Calculated properties

At the r2SCAN meta-GGA level, Si5Ge3Sn2 [R3m] (+1.2% strain applied along the [0001] axis) shows a lattice parameter a of 4.049 Å, a length of lattice vector c of 50.36 Å, a theoretical density of 4.151 g/cm3, an average nearest-neighbour interatomic distance of 2.448 Å, a minimum distance from Si to its nearest neighbors of 2.372 Å and a longest Si bond length in the first coordination shell of 2.607 Å.
At the MACE-MPA-0 (machine-learned potential) level, ZnHgCdS3 [P3m1] shows an elastic stiffness coefficient c44 of 15.34 GPa, a Poisson's ratio (Voigt–Reuss–Hill average) of 0.348, a longitudinal wave velocity of the polycrystalline aggregate of 3.814 km/s, a polycrystalline transverse sound velocity of 1.840 km/s and a Debye characteristic temperature from elastic data of 212.1 K.
According to DFT-LDA, ZrSi5N8 [I-4] (remark: doubtful: it includes the strain energy of another functional's geometry) has a ΔHf of -1.49 eV per atom.
According to HSEsol, AlGaN2 [P3m1] (lattice fixed to that of InAlN2) has a computed minimum direct band gap of 2.585 eV.
At the r2SCAN meta-GGA level, RuHfSr2O6 [I4/m] (lattice fixed to that of Sr2TiRuO6) shows a magnetic moment of 0.20 μB/atom.
At the r2SCAN meta-GGA level, Fe2Ba3Si4O14 [C2] shows a magnetic moment of 0.00 μB/atom.
At the PW91 level, GeSb2S4 [I-4m2] shows an atomic volume of 24.0 Å³/atom.
At the DFT (PBEsol) level, RuAlSc2O6 [R3] (remark: doubtful: it includes the strain energy of another functional's geometry) shows a ΔHf of -2.69 eV per atom.